DFT results

- ferroelectric orthorhombic HfO2, Mg–Ta defect pair (Mg(Hf)–Ta(Hf)), lowest-energy configuration for each charge state: HSE06 (remark: not checked against measurements) relaxation volume in charge state -2 with the Fermi level at the valence band maximum 1.4 Å³, trace of the relaxation volume tensor for q = -2, E_F at the CBM -1.4 Å³
- silicon dangling bond backed by one germanium, one oxygen and one silicon atom near the interface of HfO2/SiO2 on Si0.5Ge0.5(001) strained to the silicon lattice, 0.4 Å into the Si0.5Ge0.5 from interface 4, the lower (001) face of Si0.5Ge0.5 against SiO2, total charge 0, reaction: Si• + H2O → Si-OH + H: HSE06 (remark: one path at one site in one model; the released atom ends up bonded, not free; not checked against measurements) reverse barrier 1.61 eV